With r2SCAN on r2SCAN+rVV10 geometries, we obtain for a Wulff-shaped particle of θ (C2/m) Al2O3 (with water at a chemical potential of -1.5 eV from a free molecule's energy at 0 K, from bulk and surface energies alone) (remark: the same calculation in r2SCAN+rVV10 missed its lab check) an equivalent sphere diameter below which it is more stable than the α (corundum, R-3c) phase (at that phase's density) of 6.5 nm.